According to r²SCAN+rVV10, the (20-21) surface of Pd2Au3In3 in P-62m has a surface energy of 1.17 J/m2.
According to DFT-r2SCAN, the (10-11) surface of CuScS₂ in P3m1, no. 156 (remark: may be polar) has a surface energy of 0.55 J/m2.
According to DFT-r2SCAN, the (001) surface of Hf₄Al₅ in I4/mmm, no. 139 has a surface energy of 1.95 J/m2.
According to DFT-r2SCAN, the (11-2) surface of U₂NiGe₂ in C2/m, no. 12 has a surface energy of 1.37 J/m2.
At the r²SCAN+rVV10 level, the (301) surface of SmIrSb in Pnma, no. 62 shows a surface energy of 1.46 J/m2.
At the DFT-r2SCAN level, the (211) surface of MnGaAl₂ in P4₂/mnm, no. 136 shows a surface energy of 1.45 J/m2.
At the DFT-r2SCAN level, the (010) surface of LaRu₂Al₁₀ in Cmcm, no. 63 shows a surface energy of 1.48 J/m2.
At the r²SCAN+rVV10 level, the (10-13) surface of CaAl12O19 in P63/mmc (remark: may be polar) shows a surface energy of 2.58 J/m2.